Computed values

[HSE06] Tm2S3 (space group P21/m) (remark: 4f levels left out): computed bandgap = 1.98 eV [observed: Tm2S3 (cubic): band gap 2.43 eV]
[r2SCAN] Th3Ni3As4 (space group I-43d): computed bandgap = 1.09 eV
[r2SCAN] Ta3Ru5B2 (space group P4/mbm): computed bandgap = 0.00 eV
[r2SCAN] ordered CdGe0.5Si0.5P2 (space group I-4): computed bandgap = 1.61 eV
[B3LYP] Ba7PdTa16O48 (space group C2), no spin: computed bandgap = 3.76 eV
[HSE06+D3] Cu3AsTe4 (space group I-42m): computed bandgap = 0.00 eV
[B3LYP] La7Ag8GaO16 (space group R-3m), no spin: computed bandgap = 3.42 eV
[HSE06] KZnAs (space group P63/mmc): computed bandgap = 1.16 eV